First-principles data

When C1 O2 [C2] is calculated with r2SCAN+D3(BJ), the one-third of the trace of the high-frequency dielectric tensor is 2.690 and the static refractive index n(0) averaged over directions is 1.640. In experiments on C1 O2 (solid, Pa-3), the refractive index is 1.41 (at 589 nm). When H2 I1 Na1 [Pmmn] is calculated with MACE-MPA-0 (machine-learned potential), the formation energy is -0.74 eV/atom. When In1 O3 Sb1 [R3m] is calculated with r2SCAN meta-GGA, the εs is 9.1. We ran DFT (PBEsol) on Ge3 N8 Si2 Zr1 [R-3m] and found that its effective mass of electrons is 0.34 m_e. When B1 Fe6 Ge1 Si1 [P-6] is calculated with HISS, the calculated energy gap is 0.00 eV. We ran rev-vdW-DF2 on C2 Sr1 [P4₂/mnm] and found that its formation energy is -0.03 eV/atom. In the lab, C2 Sr1 (tetragonal, I4/mmm) shows a formation enthalpy of -84.5 kJ/mol (298 K). We ran HSE06 hybrid DFT on Bi1 K1 O6 Sn2 [P4mm] and found that its calculated energy gap is 2.90 eV. When In5As4Sb [I-4m2] (+0.8% uniaxial strain along [001]) is calculated with PET-OMAD-S+D3(BJ) (machine-learned potential), the softest optical mode frequency at q = 0 (negative if unstable) is 34.40 cm^-1.